First-principles data

Cu on Al's site in rhombohedral LaAlO3 (space group R-3c) (in its lowest form at each charge) was studied in DFT (r2SCAN) (remark: rough, as the host's stress is far from linear; not checked against measurements), where its pressure coefficient of the energy separation from the VBM up to the (0/-1) level equals 28 meV/GPa and its linear pressure coefficient of E_CBM − ε(0/-1) equals -34 meV/GPa.